## Ca6Zn2O (P21/c)
r²SCAN results
elastic constant C46: -0.6 GPa

## ZnV3O7 (Pnma)
r2SCAN+U results
elastic constant C44: 38.0 GPa
elastic constant C55: 37.6 GPa
elastic constant C66: 15.8 GPa

## Hf2Ta2C3 (C2/m)
r²SCAN results
elastic constant C46: -11.9 GPa

## YVGe (P4/nmm)
r²SCAN results
elastic constant C11: 156 GPa
elastic constant C12: 101 GPa
elastic constant C13: 60.4 GPa
elastic constant C33: 161 GPa
elastic constant C44: 73.5 GPa
elastic constant C66: 104 GPa

## Sr3Au3In8 (C2/m)
r²SCAN results
elastic constant C46: -4.1 GPa

## Ba2ScInS5 (Cmc21)
r2SCAN+rVV10 results
elastic constant C44: 26.0 GPa
elastic constant C55: 35.6 GPa
elastic constant C66: 30.8 GPa

## C10H5BrO3 (P-1)
r2SCAN+rVV10 results
elastic constant C45: -1.8 GPa
elastic constant C46: -2.1 GPa
elastic constant C56: 2.4 GPa

## Mg3Rh2Ga2 (R-3m)
r²SCAN results
elastic constant C11: 208 GPa
elastic constant C12: 93.9 GPa
elastic constant C13: 48.5 GPa
elastic constant C33: 101 GPa
elastic constant C44: 24.7 GPa
elastic constant C14: 14.4 GPa

## Ta6C3N (R3)
r²SCAN results
elastic constant C15: 2.1 GPa

## La6Bi5Te (C2/m)
r2SCAN+rVV10 results
elastic constant C46: 19.7 GPa

## Ba(NH2)2 (I41/amd)
r²SCAN results
elastic constant C11: 59.8 GPa
elastic constant C12: 6.1 GPa
elastic constant C13: 7.6 GPa
elastic constant C33: 25.5 GPa
elastic constant C44: 0.5 GPa
elastic constant C66: 0.4 GPa

## Mg2AuZn (Cmcm)
r²SCAN results
elastic constant C44: 15.2 GPa
elastic constant C55: 39.2 GPa
elastic constant C66: 38.5 GPa

## Ni2CrO2(BO3) ludwigite
r2SCAN+U results
elastic constant C11: 352 GPa
elastic constant C12: 139 GPa
elastic constant C13: 125 GPa
elastic constant C22: 413 GPa
elastic constant C23: 104 GPa
elastic constant C33: 305 GPa

## Mn3RhAl4 (P2/m)
r²SCAN results
elastic constant C44: 108 GPa
elastic constant C55: 17.7 GPa
elastic constant C66: 114 GPa
elastic constant C15: 20.3 GPa
elastic constant C25: -6.7 GPa
elastic constant C35: 2.0 GPa

## Sr2Cu(SeO3)3 (P-1)
r²SCAN results
elastic constant C44: 28.3 GPa
elastic constant C55: 33.0 GPa
elastic constant C66: 28.2 GPa
elastic constant C14: -2.1 GPa
elastic constant C15: 4.9 GPa
elastic constant C16: 4.2 GPa

## C4H2N5O6Rb (Pc)
r2SCAN+rVV10 results
elastic constant C46: 1.4 GPa

## ordered Hf0.8Ti0.2C (I4/m)
r²SCAN results
elastic constant C16: 6.8 GPa

## Sr3MgZn3 (Cmcm)
r²SCAN results
elastic constant C44: 8.0 GPa
elastic constant C55: 21.0 GPa
elastic constant C66: 16.9 GPa

## ordered IrGa0.8Al0.2 (P4/mmm)
r²SCAN results
elastic constant C11: 384 GPa
elastic constant C12: 134 GPa
elastic constant C13: 238 GPa
elastic constant C33: 241 GPa
elastic constant C44: 83.7 GPa
elastic constant C66: 89.3 GPa

## δ′-SrSiO3
r²SCAN results
elastic constant C46: -8.1 GPa

## Ti5VCo6 (Immm)
r²SCAN results
elastic constant C44: 93.7 GPa
elastic constant C55: 82.6 GPa
elastic constant C66: 91.0 GPa

## RhIrTaO6 (P42nm)
r²SCAN results
elastic constant C11: 313 GPa
elastic constant C12: 245 GPa
elastic constant C13: 219 GPa
elastic constant C33: 417 GPa
elastic constant C44: 97.8 GPa
elastic constant C66: 247 GPa

## Mg12PdIn3 (P4/mmm)
r²SCAN results
elastic constant C11: 72.0 GPa
elastic constant C12: 30.6 GPa
elastic constant C13: 42.2 GPa
elastic constant C33: 62.4 GPa
elastic constant C44: 29.8 GPa
elastic constant C66: 29.1 GPa

## Ba2LaPdO6 (Fm-3m)
r²SCAN results
elastic constant C11: 252 GPa
elastic constant C12: 66.3 GPa
elastic constant C44: 28.8 GPa